{"compound": "MgPd3Sb2", "space_group": "C2/m", "method": "r2SCAN", "DOS at the Fermi level (SOC included) [per eV per atom]": 0.37}
{"compound": "NaTl2AsI6", "space_group": "R3", "method": "r²SCAN+rVV10", "nearest-neighbour As–I distance [Å]": 2.86, "nearest-neighbour Na–I distance [Å]": 3.09, "nearest-neighbour Tl–I distance [Å]": 3.47}
{"compound": "tetragonal Pb₂CsCl₅", "method": "r²SCAN+rVV10", "DOS-weighted average of E − E_VBM over occupied Cl 3p states [eV]": -1.42}
{"compound": "Cs₂BrF", "space_group": "P4/nmm, tetragonal", "method": "r²SCAN+rVV10 shifted to the HSE06 gap", "ordinary index no at 589 nm (E ⊥ c)": 1.62, "n (E ∥ c, λ = 589 nm)": 1.61}